Simulation summary

Crystal	Space group	System	Method	Surface energy [J/m2]
ZnV4O11	C2/m	(101) surface	r2SCAN meta-GGA	0.37
MgNiO2	R-3m	(10-14) surface	r2SCAN+U	1.11
LiSb<sub>2</sub>Th	P4/nmm, #129	(001)-oriented surface	r2SCAN+rVV10	0.99
BaBe<sub>2</sub>Pt<sub>2</sub>	I4/mmm, #139	(102)-oriented surface	r2SCAN meta-GGA	1.06
GeTe<sub>2</sub>Tl	P2<sub>1</sub>/c, #14	(120)-oriented surface	r2SCAN+rVV10	0.28
SnSr<sub>3</sub>Te<sub>4</sub>	Pm-3m, #221	(100)-oriented surface	r2SCAN+rVV10	0.40
B<sub>3</sub>V	R-3m, #166	(01-15)-oriented surface	r2SCAN meta-GGA	2.86
Ta<sub>3</sub>Tc	P4/nmm, #129	(118)-oriented surface	r2SCAN meta-GGA	3.20